Calculated properties

HSE06 predicts that AgSbSeS (R3m, no. 160) has a mass density of 6.262 g/cc, an average nearest-neighbour interatomic distance of 2.788 angstrom, an a of 4.013 angstrom, a length of lattice vector c of 19.43 angstrom and an avg. NN distance at the Sb site (6 neighbors) of 2.818 angstrom. PBEsol predicts that Ag5Hf2 (I4/mmm, no. 139) has a mass density of 11.77 g/cc, an average nearest-neighbour interatomic distance of 2.879 angstrom, an a of 3.047 angstrom, a length of lattice vector c of 27.25 angstrom and an avg. NN distance at the Hf site (12 neighbors) of 3.017 angstrom. r2SCAN gives Sn3Ir2La9 (P-3m1, no. 164) a mass density of 7.109 g/cc, an average nearest-neighbour interatomic distance of 2.951 angstrom, an a of 7.597 angstrom, a length of lattice vector c of 9.302 angstrom and an avg. NN distance at the Ir site (6 neighbors) of 2.753 angstrom. r2SCAN predicts that Al2Au2Ba (I4/mmm, no. 139) (0.5 GPa) has a mass density of 8.374 g/cc, an average nearest-neighbour interatomic distance of 2.804 angstrom and a shortest distance between gold and a neighbouring atom of 2.619 angstrom. PBEsol predicts that InCo2Y2 (P4/mbm, no. 127) has a mass density of 7.149 g/cc, an average nearest-neighbour interatomic distance of 2.584 angstrom, an a of 6.982 angstrom, a length of lattice vector c of 3.912 angstrom and an average distance from the Co site to its first coordination shell of 2.213 angstrom. r2SCAN predicts that cubic K2GeF6 has a mass density of 3.267 g/cc, an average nearest-neighbour interatomic distance of 2.048 angstrom, an a of 8.135 angstrom and an average distance from the F site to its first coordination shell of 1.809 angstrom. When it is measured, the density is 3.01 g/cm³ (cubic) and a = 8.357 Å (cubic). PBEsol predicts that NiCu2SiSe4 (Pmn2_1, no. 31) has a mass density of 5.568 g/cc, an average nearest-neighbour interatomic distance of 2.318 angstrom, an a of 7.549 angstrom, a unit-cell edge length b of 6.540 angstrom, a length of lattice vector c of 6.400 angstrom and an avg. NN distance at the Ni site (4 neighbors) of 2.303 angstrom. HSE06 gives Mg2SrP2O8 (R-3, no. 148) a mass density of 3.646 g/cc, an average nearest-neighbour interatomic distance of 1.709 angstrom, an a of 4.812 angstrom, a length of lattice vector c of 22.22 angstrom and an avg. NN distance at the P site (4 neighbors) of 1.539 angstrom. PBEsol predicts that V2Te (C2/m) has a mass density of 7.490 g/cc, an average nearest-neighbour interatomic distance of 2.573 angstrom, an a of 13.80 angstrom, a unit-cell edge length b of 3.328 angstrom, a length of lattice vector c of 8.867 angstrom and a conventional unit cell angle β of 91.41 deg. r²SCAN+rVV10 gives Sn2NbS6 (P-31m, no. 162) a mass density of 4.269 g/cc, an average nearest-neighbour interatomic distance of 2.508 angstrom, an a of 6.345 angstrom, a length of lattice vector c of 5.831 angstrom and an avg. NN distance at the Nb site (6 neighbors) of 2.485 angstrom. r2SCAN gives AlWO4 (Immm, no. 71) a mass density of 7.487 g/cc, an average nearest-neighbour interatomic distance of 1.903 angstrom, an a of 6.374 angstrom, a unit-cell edge length b of 6.573 angstrom and a length of lattice vector c of 11.64 angstrom. In experiments on AlWO4 (C2/m), the density is 7.69 g/cm³ (single crystal). PBEsol predicts that CuFeLa2Ge2 (P-6m2, no. 187) has a mass density of 7.137 g/cc, an average nearest-neighbour interatomic distance of 2.690 angstrom, an a of 4.248 angstrom, a length of lattice vector c of 8.074 angstrom and an avg. NN distance at the Fe site (3 neighbors) of 2.453 angstrom. r2SCAN predicts that Ti6MoNb (P4/mmm, no. 123) has a mass density of 5.844 g/cc, an average nearest-neighbour interatomic distance of 2.719 angstrom, an a of 3.846 angstrom, a length of lattice vector c of 9.147 angstrom and an avg. NN distance at the Ti site (12 neighbors) of 2.898 angstrom. r2SCAN gives SeO3 (R-3c, no. 167) a mass density of 5.521 g/cc, an average nearest-neighbour interatomic distance of 1.813 angstrom, an a of 4.650 angstrom, a length of lattice vector c of 12.23 angstrom and an avg. NN distance at the Se site (6 neighbors) of 1.813 angstrom. Measurements on SeO3 (P-421c) find a density of 3.44 g/cm³. r2SCAN gives Ga2AlAgBa (Imm2, no. 44) a mass density of 5.961 g/cc, an average nearest-neighbour interatomic distance of 2.824 angstrom, an a of 4.438 angstrom, a unit-cell edge length b of 4.469 angstrom, a length of lattice vector c of 11.56 angstrom and an avg. NN distance at the Al site (4 neighbors) of 2.685 angstrom. r2SCAN predicts that AuPdV2S4 (P-31m, no. 162) has a mass density of 6.776 g/cc, an average nearest-neighbour interatomic distance of 2.314 angstrom, an a of 5.486 angstrom and a length of lattice vector c of 15.05 angstrom.